r2SCAN+rVV10 gives Sc3S4 [Cmmm] a magnetization M of 0.00 μ_B/atom.
linear response in r2SCAN predicts that Sc₃Rh₄Al [No. 129] has a r2SCAN e-ph coupling parameter λ (incl. SOC correction, if any) of 0.08.
r2SCAN+DMFT at 600 K with a fixed double counting predicts that CaMnB₄ [No. 123] has a relative change in resistivity for a tenfold reduction in the assumed scattering rate of 39 %, a paramagnetic PF (DMFT, 600 K) of 0.9 μW/(cm K²) and a κe(600 K) from paramagnetic DMFT of 10.4 W/m-K.
r²SCAN gives BaCeAs₂ [No. 227] a V/N of 31.1 Å^3/atom.
strained cells' levels (r2SCAN, without spin-orbit coupling) gives SnGe₂Te₃ [No. 156] (temperature: 900, bands: hse06, carriers: electrons, doping: 19) a deformation potential Ξ of the conduction band of 3.1 eV.
HSE predicts that Pb₄Zr₃TiO₁₂ [No. 6] has an ε_inf of 5.24, a lowest optical phonon frequency at Γ of 30 cm-1 and a highest phonon frequency at Γ with the non-analytical term correction of 781 cm-1.
r2SCAN+rVV10 predicts that Al2WSiON4 [P3m1] has a magnetization M of 0.00 μ_B/atom.
Measurements on CuI (F-43m) find a band gap of 3.1 eV (approximate value). HSE06+D3 predicts that CuI [P-3m1] has a calculated E_gap of 2.96 eV.
r2SCAN+rVV10 predicts that the (100) surface of Ta4As3 [C2/m] has a vacuum work function of 4.11 eV.
r²SCAN predicts that ZnAu2GeS4 [P-4] has a compression modulus of 9 GPa.
r2SCAN, for the best-conducting or the mean polarisation gives MnPtGa [No. 216] (remark: above a zero of ε1 at 2.18 eV that is too damped to count) a lowest plasmon energy (best-conducting or mean polarization) of 14.09 eV.
HSE gives columbite-type ZnV₂O₆ (temperature: 300) a c-axis κl at T = 300 K obtained by solving the BTE at the HSE06 level of 3.10 W/m-K.